Calculated properties

[HSE06 on r2SCAN geometries] amorphous InZnO_x (In/Zn = 2/1), Zn atom (neighbours O at 1.94, 1.94, 1.97 and 1.99 Å; nearest metal Zn at 2.94 Å; 3.94 Å from the defect) at an O vacancy (charge +2; the missing O was bonded to 4 In; nearest metals In at 2.4 Å, In at 2.4 Å, In at 2.7 Å, In at 2.9 Å and Zn at 3.6 Å) (remark: such values missed their lab check; a learned potential made the glass): quadrupole coupling C_Q of ⁶⁷Zn = 22.1 MHz, field-gradient asymmetry η = 0.60